DFT results

rev-vdW-DF2 predicts that an ordered monolayer of the phosphonic acid C6H6F9O3P (R-PO(OH)2 → RPO3H* + H*, R = 1H,1H,2H,2H-perfluorohexyl, H* on a surface anion) on uncoated wurtzite-phase ZnO (10-10) (1-molecule cell, 2.98 molecules/nm²) (remark: this kind of calculation missed its lab check; such changes were mostly too negative) has a work function change upon coating (vacuum level shift, no band bending) of 0.88 eV.

rev-vdW-DF2 predicts that an ordered monolayer of the phosphonic acid C7H9O3P (R-PO(OH)2 → RPO3H* + H*, R = benzyl, H* on a surface anion) on adsorbate-free AlN(10-10) (1-molecule cell, 3.24 molecules/nm²) (remark: this kind of calculation missed its lab check; such changes were mostly too negative; protons moved, so the layer isn't quite the equation's product) has a work function change upon coating (vacuum level shift, no band bending) of 0.93 eV.

rev-vdW-DF2 gives an ordered monolayer of the alkyne C8H6 (R-C≡CH → RCC* + ½ H2, R = phenyl) on bare Al(111) (4.84 molecules per nm², 2 per cell) (remark: this kind of calculation missed its lab check; such changes were mostly too negative; a thicker slab binds a little more weakly) a WF shift vs. uncoated substrate of -1.07 eV.

rev-vdW-DF2 predicts that an ordered monolayer of the phosphonic acid C10H6F17O3P (R-PO(OH)2 → RPO3H* + ½ H2, R = 1H,1H,2H,2H-perfluorodecyl) on pristine (111) facet of Rh (1-molecule cell, 2.3 molecules/nm²) (remark: this kind of calculation missed its lab check; such changes were mostly too negative) has a WF shift vs. uncoated substrate of -0.52 eV.

BEEF-vdW on rev-vdW-DF2 geometries gives an ordered monolayer of the amine C6H7N (R-NH2 → RNH2*, R = phenyl) on pristine (111) facet of Pt (2-molecule cell, 4.28 molecules/nm²) (remark: this kind of calculation missed its lab check; such changes were mostly too negative; not every molecule is bonded to the surface) a WF shift vs. uncoated substrate of -1.93 eV.

r²SCAN+rVV10 on rev-vdW-DF2 geometries predicts that an ordered monolayer of the thiol C8H18S (R-SH → RS* + H*, R = octyl, H* on a surface anion) on adsorbate-free MgO(100) (1-molecule cell, 3.79 molecules/nm²) (remark: this kind of calculation missed its lab check; such changes were mostly too negative; protons moved, so the layer isn't quite the equation's product) has a work function change upon coating (vacuum level shift, no band bending) of -1.01 eV.

optB88-vdW on rev-vdW-DF2 geometries gives an ordered monolayer of the thiol C12H10S (R-SH → RS* + ½ H2, R = biphenyl-4-yl) on pristine (110) facet of Ta (2-molecule cell, 3.72 molecules/nm²) (remark: this kind of calculation missed its lab check; such changes were mostly too negative; noisy by about 0.05 eV; a packing with broken molecules is lower, so the layer may not last) a WF shift vs. uncoated substrate of -1.66 eV.

optB88-vdW on rev-vdW-DF2 geometries gives an ordered monolayer of the alkyne C12H5F17 (R-C≡CH → RCC* + ½ H2, R = 1H,1H,2H,2H-perfluorodecyl) on adsorbate-free RuAl(110) (2-molecule cell, 3.19 molecules/nm²) (remark: this kind of calculation missed its lab check; r2SCAN+rVV10's magnetism here may be an artefact; such changes were mostly too negative; noisy by about 0.05 eV) a WF shift vs. uncoated substrate of 1.02 eV.

r²SCAN+rVV10 on rev-vdW-DF2 geometries gives an ordered monolayer of the carboxylic acid C5H10O2 (R-COOH → RCOO* + H*, R = butyl, H* on a surface anion) on adsorbate-free GaN(10-10) (2-molecule cell, 2.43 molecules/nm²) (remark: this kind of calculation missed its lab check; such changes were mostly too negative) a work function change upon coating (vacuum level shift, no band bending) of -1.36 eV.